| Compound | Space group | System | Theory | Result |
|---|---|---|---|---|
| Zr2CS MAX phase | No. 194 | Si-on-C substitution, 1 in 8 | LDA | electronic DOS in a window of about ±0.4 eV centered on the Fermi energy 0.218 states/eV per atom |
| CuZn | No. 166 | (11-20) slab, 7.9 Å film | PBEsol | E_vac − E_F 4.21 eV |
| PdCo2 | No. 194 | (10-10) slab, 3.6 Å film | PBE | avg. NN distance r_NN 2.423 angstrom; geometric slab thickness excluding atomic radii 2.938 angstrom; shortest interatomic distance 2.366 angstrom |
| TaNbC | No. 156 | (11-20) slab, 4.7 Å film | PBE | electronic DOS in a window of about ±0.2 eV centered on the Fermi energy 0.778 states/eV per atom |